RPBE//rev-vdW-DF2 run on SiH2CH3 on Ni/Si-terminated NiSi(111) with preadsorbed acac (1.9 nm⁻²), 1.54 nm² cell, acac: acetylacetonate (remark: the same calculation in rev-vdW-DF2 missed its lab check on clean surfaces; the clean surface's cell may differ in width) finished: ΔΔE_ads vs. clean surface (positive = weaker binding) = 0.42 eV
DFT (r2SCAN) run on a-In-Zn-O (cation ratio In:Zn = 1:2), Zn atom (bonded to 4 O; 2.97 Å from the defect) at interstitial H (charge -1; as H on metal; nearest metals Zn at 1.8 Å, In at 2.0 Å, Zn at 2.8 Å, Zn at 3.0 Å and In at 3.0 Å) (remark: not checked against measurements; a learned potential made the glass; usually not the lowest form at this charge; without the cell's charged background, about 0.2 eV higher per unit of positive charge; with the core hole its sign may differ) finished: initial-state chemical shift of the Zn 1s binding energy from its mean in the defect-free film = 0.34 eV, change in the atom's initial-state Zn 1s binding energy on introducing the defect = -0.09 eV
ωB97M-V//ωB97X-D3(BJ) run on gas-phase proton-transfer reaction TaF3I2 + HI → TaF2I3 + HF (remark: this method missed its lab check on transition metals' reaction enthalpies) finished: ΔH of reaction at 298 K = 46.4 kJ/mol, Gibbs free energy of reaction at 100 °C and 1 bar = 52.8 kJ/mol, Gibbs free energy of reaction at 200 °C and 1 bar = 54.8 kJ/mol, Gibbs free energy of reaction at 300 °C and 1 bar = 56.7 kJ/mol, Gibbs free energy of reaction at 400 °C and 1 bar = 58.7 kJ/mol
r2SCAN+rVV10 run on F/graphene (single atom, free-standing sheet, C₆-ring vacancy with its 6 edge atoms replaced by N), landing-site geometry finished: vertical distance from the central plane of the sheet = 1.70 Å, AIM atomic charge q(F) = -0.58 e, local magnetic moment of F (PAW sphere) = 0.06 Bohr magnetons, minimum F(guest)–C(sheet) distance = 1.48 Å, maximum displacement magnitude u_max among sheet atoms = 0.45 Å, total magnetization = 1 Bohr magnetons
RPBE//rev-vdW-DF2 run on NH2NH adsorbed on Mo(110) precovered with 1.1 PhMe per nm², A = 1.75 nm² (remark: the same calculation in rev-vdW-DF2 missed its lab check on clean surfaces; the clean surface's cell may differ in width) finished: ΔΔE_ads vs. clean surface (positive = weaker binding) = 0.10 eV
HSE06 on r2SCAN+rVV10 geometries run on wurtzite Al0.67Sc0.33N with Zn on 2.08% of the cation sites and O on 2.08% of the anion sites, stress-free, one quasi-random Al31Sc16ZnN47O cell, uniform polarization reversal through the layered hexagonal structure (remark: not checked against measurements) finished: ferroelectric switching barrier = 79.2 meV per formula unit
HISS run on rutile germanium oxide (P42/mnm, no. 136), nitrogen substitutional on oxygen, spin magnetic moments of 1 and 0 μB in charge states 0 and -1, respectively (remark: this method missed its lab check) finished: acceptor level (-1/0) above Ev = 2.96 eV, acceptor level (-1/0) below Ec = 2.08 eV
LAK on r2SCAN geometries run on amorphous In-Zn oxide (In:Zn = 2:1), H atom (of a hydroxyl; nearest O at 1.023 and 1.52 Å; its O has Zn at 2.12 Å (which has 4 O), In at 2.13 Å (5 O), In at 2.25 Å (6 O)) at interstitial H (charge +1; as a hydroxyl; nearest metals In at 2.6 Å, In at 2.7 Å, In at 2.7 Å, Zn at 2.8 Å and In at 2.9 Å) (remark: such values missed their lab check, which had only other elements; a learned potential made the glass; includes a lasting rearrangement of the glass) finished: ²H quadrupole coupling constant C_Q = 0.139 MHz, EFG asymmetry parameter η = 0.03
DFT (r2SCAN) run on a-Ga-Zn-O (cation ratio Ga:Zn = 1:1), Ga atom (bonded to 4 O; 2.50 Å from the defect) at an O vacancy (charge +2; the missing O was bonded to 2 Ga and 1 Zn; nearest metals Zn at 2.1 Å, Ga at 2.1 Å, Ga at 2.5 Å, Ga at 3.1 Å and Ga at 3.7 Å) (remark: not checked against measurements; a learned potential made the glass; includes a lasting rearrangement of the glass; without the cell's charged background, about 0.2 eV higher per unit of positive charge; with the core hole its sign may differ) finished: initial-state chemical shift of the Ga 1s binding energy from its mean in the defect-free film = 0.45 eV, change in the atom's initial-state Ga 1s binding energy on introducing the defect = 0.12 eV
PBEsol on HSE06 geometries run on monoclinic hafnium dioxide, lanthanum substitutional on hafnium neighboring a lutetium substitutional on hafnium, charge -1, spin 1/2, about C1 symmetry, nucleus: Hf with 7 O at 2.04 to 2.22 Å, 3.03 Å from the atom with the most spin (remark: this charge is never the stable one) finished: spin density integrated over the atom's Voronoi cell = -0.004 electrons
HSE06 on r2SCAN geometries run on a-Ga-Zn-O (cation ratio Ga:Zn = 2:1), O atom (bonded to 2 Ga and 1 Zn; 2.89 Å from the defect) at an O vacancy (charge +2; the missing O was bonded to 3 Ga; nearest metals Ga at 2.1 Å, Ga at 2.1 Å, Ga at 2.6 Å, Ga at 2.8 Å and Zn at 2.9 Å) (remark: such values missed their lab check; a learned potential made the glass) finished: oxygen-17 quadrupolar coupling C_Q = 6.03 MHz
harmonic transition-state theory on RPBE//rev-vdW-DF2 run on reaction Ta(NH3)Cp2* → TaCp2* + NH3* on N-terminated ε-TaN(10-11) finished: log10 of the forward rate coefficient in s⁻¹ at 200 °C = 10.6, log10 of the forward rate coefficient in s⁻¹ at 300 °C = 11.3, log10 of the forward rate coefficient in s⁻¹ at 400 °C = 11.8, lg(k_rev/s⁻¹) at 300 °C, site-normalised, unit coverages = -3.8